{"formula": "gas-phase reaction Mn(Me-amd)2 → Mn(Me-amd) + Me-amd", "case": "Me-amd: N,N'-dimethylacetamidinato", "xc": "PBE0-D3(BJ)", "shortest Mn-N distance to the leaving ligand in the reactant [Å]": 2.104, "longest Mn-N distance to the leaving ligand in the reactant [Å]": 2.109, "total Wiberg-Mayer bond order to the leaving ligand": 0.62, "Bader charge on the leaving ligand in the reactant [e]": -0.71, "electronic dissociation energy to unrelaxed fragments [kJ/mol]": 397}